{"compound": "4H-SiC–a-La0.5Sr0.5O0.76N0.33 interface", "method": "r2SCAN with hybrid band edges", "remark": "a learned potential made the glass", "valence band offset (barrier for holes) [eV]": -0.142}
{"compound": "Bi3Ta on amorphous Al2O3", "method": "DFT (r2SCAN)", "remark": "a learned potential made the glass", "separated-electrode WF [eV]": 4.07, "work of separation with slabs frozen at the interface geometry [J/m2]": 0.284}
{"compound": "NbRu(101) [P4/mmm]/W(100) [Im-3m] interface, lattice match 3", "method": "r2SCAN+rVV10", "work of interfacial separation [J/m2]": 5.18, "shortest distance across the interface [Å]": 2.59, "contact potential difference [eV]": 0.0561}
{"compound": "Ir2Si(010) [Pnma]/GaSb(110) [F-43m] interface", "method": "r2SCAN+rVV10", "shortest distance across the interface [Å]": 2.44, "interfacial dipole energy [eV]": 1.08}
{"compound": "YTaN2", "space_group": "No. 62", "method": "r2SCAN+rVV10", "adhesion energy per unit area on Cu(001) calculated with r2SCAN+rVV10 [J/m2]": 1.96, "Cu(001) interface energy σ_int from r2SCAN+rVV10 [J/m2]": 2.29, "adhesion-to-cohesion ratio for contact with copper (001) at the r²SCAN-rVV10 level": 0.48}
{"compound": "I-42d AgAlS2(103) on P63/mmc LiNbO2(0001)", "method": "r2SCAN+rVV10 with HSE06 band edges", "valence band offset ΔEv (positive if lower in the substrate) [eV]": -1.31, "conduction band offset ΔEc (positive if lower in the substrate) [eV]": -0.477}
{"compound": "In0.25Al0.3125Ga0.4375N/GaN heterostructure (substrate: GaN(10−10))", "method": "HSE06+SOC", "conduction band offset ΔEc (positive if lower in the first layer) [eV]": 0.283, "calculated band gap of the first layer [eV]": 3.01, "calculated band gap of the second layer [eV]": 3.22}
{"compound": "TaO2(100) [P42/mnm]/Si2N2O(010) [Cmc21] interface, lattice match 4", "method": "r2SCAN+rVV10", "remark": "this method failed a lab check: work of separation", "work of interfacial separation [J/m2]": 2.13}
{"compound": "Fd-3m LuRh2(110) on F-43m BN(110)", "method": "r2SCAN+rVV10", "shortest distance across the interface [Å]": 2.24, "interfacial dipole energy [eV]": -0.642}
{"compound": "Y2SiO5(10-1) [C2/c] on a SrBr2(100) [P4/n] substrate", "method": "r2SCAN+rVV10 with HSE06 band edges", "valence band offset ΔEv (positive if lower in the substrate) [eV]": -0.813, "conduction band offset ΔEc (positive if lower in the substrate) [eV]": 0.239}
{"compound": "Cu3Au(110) [Pm-3m]/Ir2Si(010) [Pnma] interface", "method": "r2SCAN+rVV10", "work of interfacial separation [J/m2]": 3.51, "shortest distance across the interface [Å]": 2.32, "contact potential difference [eV]": -0.714}
{"compound": "NdN(100) [Fm-3m]/BaSrTi2O6(110) [I4mm] [perovskite (100)] interface", "method": "r2SCAN+rVV10", "work of interfacial separation [J/m2]": 1.41, "shortest distance across the interface [Å]": 1.90, "interfacial dipole energy [eV]": -1.87}
{"compound": "Mg2V2O7(001) [P-1]/CuGaS2(110) [I-42d] interface", "method": "r2SCAN+rVV10", "work of interfacial separation [J/m2]": 0.478, "shortest distance across the interface [Å]": 1.95, "interfacial dipole energy [eV]": -0.609}
{"compound": "Ba3Y4O9", "space_group": "No. 155", "system": "(02-27) facet", "method": "DFT (r2SCAN)", "surface energy γ [J/m2]": 0.94}
{"compound": "monolayer PdSe2/HfTe2 interface", "method": "r2SCAN+rVV10 with HSE06 band edges", "remark": "this method failed a lab check: a barrier's change between two contacts, against spectra", "electron injection barrier [eV]": 1.17, "hole injection barrier [eV]": 1.07}
{"compound": "Pm-3m MgAu(110) on R-3c InF3(10-14), fit 4", "method": "r2SCAN+rVV10", "remark": "this method failed a lab check: work of separation", "work of interfacial separation [J/m2]": 2.15}
{"compound": "Y2Ga7", "space_group": "P-3m1", "system": "(10-10) surface", "method": "DFT (r2SCAN)", "work function φ [eV]": 4.24}
{"compound": "P21/c MoO2(010) on Fddd TiSi2(010)", "method": "r2SCAN+rVV10", "work of interfacial separation [J/m2]": 2.24, "shortest distance across the interface [Å]": 1.73, "contact potential difference [eV]": 1.77}
{"compound": "MgPSe3(0001) [R-3]/InGaO3(0001) [P63/mmc] interface", "method": "r2SCAN+rVV10", "work of interfacial separation [J/m2]": 0.253, "shortest distance across the interface [Å]": 3.04, "interfacial dipole energy [eV]": -0.203}
{"compound": "P6/mmm CoSn(0001) on R-3c Al2O3(01-12)", "method": "r2SCAN+rVV10 with HSE06 band edges", "remark": "this method failed a lab check: a barrier's change between two metals on one substrate", "electron injection barrier [eV]": 3.93, "hole injection barrier [eV]": 4.27}
{"compound": "CaGa4O7(100) [C2/c]/NiO(100) [Fm-3m] interface", "method": "r2SCAN+rVV10", "work of interfacial separation [J/m2]": 1.93, "shortest distance across the interface [Å]": 1.94, "interfacial dipole energy [eV]": 1.39}
{"compound": "AlP0.375Sb0.625/GaP0.25Sb0.75 on InP(001)", "method": "HSE06+SOC", "conduction band offset ΔEc (positive if lower in the first layer) [eV]": 0.0383, "valence band offset ΔEv (positive if lower in the second layer) [eV]": -0.564, "calculated band gap of the first layer [eV]": 1.38, "calculated band gap of the second layer [eV]": 0.858}
{"compound": "TaB2(0001) [P6/mmm]/SrAl4O7(100) [C2/c] interface", "method": "r2SCAN+rVV10", "remark": "this method failed a lab check: work of separation", "work of interfacial separation [J/m2]": 1.69}
{"compound": "BaF2(110) [Fm-3m]/Cu2CdGeTe4(110) [I-42m] interface", "method": "r2SCAN+rVV10", "work of interfacial separation [J/m2]": 0.453, "shortest distance across the interface [Å]": 2.00, "interfacial dipole energy [eV]": -1.49}
{"compound": "Ir(111)–Hf-terminated SrHfO3(101) interface", "method": "r2SCAN+rVV10 with HSE06 band edges", "electron injection barrier [eV]": 3.14}
{"compound": "Ca5Si3/Ge(111)", "method": "r2SCAN with HSE06 band edges", "electron injection barrier [eV]": 0.560, "hole injection barrier [eV]": 0.0923}
{"compound": "InGaAs (25% In)/In0.25Al0.1875Ga0.5625As heterostructure (substrate: GaAs(001))", "method": "HSE06+SOC", "conduction band offset ΔEc (positive if lower in the first layer) [eV]": 0.210, "valence band offset ΔEv (positive if lower in the second layer) [eV]": 0.105, "calculated band gap of the first layer [eV]": 0.950, "calculated band gap of the second layer [eV]": 1.26}
{"compound": "IrSi(011) [Pnma] contact on SiO2(10-10) [P3221]", "method": "r2SCAN+rVV10 with HSE06 band edges", "remark": "this method failed a lab check: a barrier's change between two metals on one substrate", "electron injection barrier [eV]": 4.17, "hole injection barrier [eV]": 3.70}
{"compound": "Cu3VSe4(110) [P-43m]/GaP(110) [F-43m] interface", "method": "r2SCAN+rVV10", "work of interfacial separation [J/m2]": 0.939, "shortest distance across the interface [Å]": 2.19, "interfacial dipole energy [eV]": -0.370}
{"compound": "I4/mcm Mo5Si3(100) on Fm-3m TaC(100)", "method": "r2SCAN+rVV10", "work of interfacial separation [J/m2]": 3.34, "shortest distance across the interface [Å]": 2.05, "contact potential difference [eV]": 0.528}
{"compound": "HoTe(100) [Fm-3m] contact on CuAlO2(11-20) [R-3m]", "method": "r2SCAN+rVV10 with HSE06 band edges", "remark": "this method failed a lab check: a barrier's change between two metals on one substrate; 4f levels left out", "electron injection barrier [eV]": 0.899, "hole injection barrier [eV]": 2.60}
{"compound": "Ta3Ru on amorphous Al2O3", "method": "DFT (r2SCAN)", "remark": "a learned potential made the glass", "separated-electrode WF [eV]": 3.97, "work of separation with slabs frozen at the interface geometry [J/m2]": 3.03}